Computed values

According to DFT-r2SCAN, Ag on the Cd site (Ag_Cd) (site 2 of 2) in ordered Mg0.5Cd0.5Se (space group Cm) (1 out of 8) has a net spin magnetisation per cell of 1 μB and a highest spin moment of any atom of 0.178 μB. At the optB86b-vdW level, a neutral Y-site vacancy (V_Y) in BiYMg2O6 (space group R3) (40-atom supercell) shows a net spin magnetisation per cell of 3 μB and a highest spin moment of any atom of 0.544 μB. According to r2SCAN+rVV10, Cr on the In site (Cr_In) (site 1 of 2) in bixbyite indium(III) oxide (1 out of 16) has a net spin magnetisation per cell of 3 μB and a highest spin moment of any atom of 2.632 μB. According to SCAN+rVV10, a neutral Mg-site vacancy (V_Mg) in MgRb2Cl2Br2 (space group I4/mmm) (35-atom supercell) has a net spin magnetisation per cell of 2 μB and a highest spin moment of any atom of 0.342 μB. According to DFT (LDA), P on the S site (P_S) (site 2 of 3) in ordered GeS1.5Se0.5 (space group Cm) (P doping level: 16.7%) has a net spin magnetisation per cell of 1 μB and a highest spin moment of any atom of 0.673 μB. At the OFR2 level, Ga on the Ge site (Ga_Ge) (site 2 of 2) in Ge2ZrTiO6 (space group R3m) (1 out of 6) shows a net spin magnetisation per cell of 1 μB and a highest spin moment of any atom of 0.403 μB. According to DFT-PBEsol, Ta substituting for Zr in BaZrO3 (space group I4/mcm) (1 in 8) (remark: doubtful) has a net spin magnetisation per cell of 0.123 μB and a highest spin moment of any atom of 0.016 μB. According to SOGGA, Ru on the Cu site (Ru_Cu) in spinel GeCu2O4 (1 out of 8) (remark: doubtful: the moment doesn't fit the electron count, so bands are partly filled on this k-mesh) has a net spin magnetisation per cell of 2.506 μB and a highest spin moment of any atom of 2.219 μB.